NaMoAl₂F₆ [Fm-3m] by r2SCAN+rVV10 => largest spin moment on one atom 1.944 μB
GdSiO [C2/m] by HSE06 => largest spin moment on one atom 6.934 μB
perovskite RbVF₃ by r2SCAN+D3(BJ) => largest spin moment on one atom 2.413 μB
Ba₄CoCuO₆ [C2/m] by r2SCAN => largest spin moment on one atom 1.685 μB
Sr₂Li₂CoO₂S₂ [I4/mmm], -0.75% uniaxial strain along [001] by HSE06 => largest spin moment on one atom 2.431 μB
FeHCl6 [C2/m], at 2 GPa by r2SCAN+rVV10 (remark: doubtful: two programs disagree under rVV10) => largest spin moment on one atom 2.554 μB
Fr₂RhF₅ [P4/mmm], -2% biaxial strain in the (001) plane by r2SCAN+D3(BJ) => largest spin moment on one atom 0.000 μB, energy relative to the unstrained cell 2.508 meV/atom, mean in-plane stress, positive in tension -0.901 GPa
SrTiF₅ [C2/c], at 1.5 GPa by r2SCAN => largest spin moment on one atom 0.756 μB